Computed values

OH-terminated α-cristobalite SiO₂(101) with 4.9 single Si-OH groups per nm², band of the O-H stretch of OH bonded to Hf (the higher in wavenumber of 2 such; one mode per cell) at the reacting site after the step Hf-O-H* + SiH(NMe2)3 → Hf-O-SiH(NMe2)2* + HNMe2 (earlier: HfCl4 binds at O-H and loses Cl as HCl, then H2O replaces the grafted group's Cl with OH, releasing HCl (three times)), 1.6 nm² surface cell | rev-vdW-DF2 (remark: the product may have lower forms) | mean bond length ⟨r⟩ of the stretching bonds: 0.967 Å
otherwise H-terminated Si(001)-2×1, band of the Si-Cl stretch of Cl bonded to Si (one mode per cell) at the reacting site before the step Cl* + H* → HCl(g) (with both atoms from the first of two neighbouring top atoms that aren't dimerised (SiH-Cl and GeH-H); each site atom also has an outer H), 2.4 nm² surface cell | GGA-PBEsol | mean bond length ⟨r⟩ of the stretching bonds: 2.079 Å